First-principles data

formula; space group; system; method; remark; result; measured
YScInN3; Pmmm; neutral In-site vacancy (site 2 of 2), 24-atom simulation cell; PBE; doubtful: the moment doesn't fit the electron count, so bands are partly filled on this k-mesh; "total magnetization of the cell 2.819 μB; highest spin moment of any atom 0.374 μB"; -
Fe4AsP; P4mm; substitutional Sn impurity at the As site, 1-in-4 replacement; PBE; "not the ground state; doubtful: the average over energy may be far from the value at the Fermi level itself, and can even change the other way"; spin polarization P close to the Fermi level -58.01 %; -
TaNbAl6; C2/m; -; PBE; -; DOS near E_F (about ±0.4 eV) 0.173 states/eV per atom; -
CdO; Fm-3m; (110) surface plane, 6.7 Å slab; HSE06; -; ionization potential 5.73 eV; -
Sr2Cu3NiAs4; C222; -; PBE; -; calculated band gap 0.00 eV; -
Ir3Ni2; C2/m; -; SevenNet-l3i5 (machine-learned potential); -; lowest zone-centre optic mode frequency (negative when imaginary) 87.00 1/cm; -
YMn6Ge6; P6/mmm; -; PBE; -; E_form -0.33 eV per atom; -
TiSi; Cmmm; (100) surface plane, 5.4 Å slab; rVV10; -; work function Φ 4.10 eV; -
NbC; P63/mmc; (10-10) surface plane, 5.4 Å slab; PBE; -; work function Φ 3.74 eV; NbC (Fm-3m): work function = 3.8 eV
MgZn5O6; C2; -; PBEsol; -; closest atom–atom distance 1.966 Å; -
Ta2NbC3; Immm; (001) surface plane, 4.8 Å slab; PBEsol; -; work function Φ 4.39 eV; -
W4SeTe7; Pm; -; optB88-vdW; -; "calculated largest gap near E_F 0.809 eV; calculated ε(lowest unoccupied) − ε(highest occupied) 0.809 eV"; -